First-principles data

DFT-PBE gives Sc3CuS3TeSe (space group P-6) a ΔEf of -1.12 eV per atom.
DFT-PBE predicts that a substitutional S impurity at the N site (next to 3 Al and 1 Sc) in ordered Sc0.5Al0.5N (space group #156) (1-in-18 replacement) (remark: doubtful) has a net spin magnetic moment per cell of 0.007 μ_B and a highest spin moment of any atom of 0.001 μ_B.
PET-MAD-S 1.6 (machine-learned potential) predicts that the (11-20) surface of MgCdZn2S4 (space group P3m1) (3.9 Å film) has a surface energy of 0.42 J/m².
DFT-PBE predicts that In2AlP2As (space group #44) has a ΔEf of -0.36 eV per atom.
PET-OMAD-S (machine-learned potential) gives ordered Hf0.25Zr0.75N (space group #164) a Hill-averaged shear modulus GH of 147.2 GPa, an E_Hill of 364.0 GPa, a second-order elastic constant C11 of 433.1 GPa, a second-order elastic constant C12 of 146.0 GPa, a second-order elastic constant C13 of 115.3 GPa and a second-order elastic constant C33 of 453.2 GPa.
DFT-PBEsol gives the (100) surface plane of Fe-Ni compound Fe3Ni2 (space group #12) (17.0 Å thick) a WF of 4.72 eV.
DFT-PBEsol predicts that the (0001) surface plane of alpha-quartz germania (space group #154) (5.7 Å thick) has an ionization potential of 8.15 eV.
r2SCAN+rVV10 gives an atomically thin sheet of ZrSiTe (zirconium silicon telluride) (space group #129) (N = 2 layers) a calculated VBM–CBM gap of 0.00 eV.
DFT-r2SCAN gives the (110) surface plane of Ti-Co compound TiCo (space group #221) (8.3 Å thick) (remark: doubtful) a WF of 4.13 eV.
DFT (LDA) predicts that the (100) surface plane of Zn3STe2 (space group #119) (4.2 Å thick) has a calculated minimum vertical band gap of 1.776 eV.
DFT-r2SCAN predicts that the (100) surface plane of Co3B (tricobalt boride) (space group #62) (7.6 Å thick) has a WF of 4.51 eV.
RPBE predicts that the (110) surface plane of rock-salt lithium chloride (9.1 Å thick) has an ionization potential of 6.64 eV.
DFT (LDA) predicts that a neutral S vacancy (site 1 of 3) in Hf2SnS6 (space group P-3m1) (36-atom cell) (remark: doubtful: the moment doesn't fit the electron count, so bands are partly filled on this k-mesh) has a net spin magnetic moment per cell of 0.858 μ_B and a highest spin moment of any atom of 0.106 μ_B.
optB88-vdW predicts that a (10-10) film of PtSn (about 7 Å thick, with In for the outermost Sn) has a WF of 3.88 eV.
DFT-HSE06 predicts that an atomically thin sheet of 1T-hafnium disulfide (N = 4 layers) has a conduction band minimum below the vacuum level of 4.98 eV.
DFT-r2SCAN predicts that an atomically thin sheet of BN (boron nitride) (space group #42) (N = 2 layers) has a conduction band minimum below the vacuum level of 1.28 eV. When BN (cubic, F-43m) is measured, the electron affinity is -0.3 eV.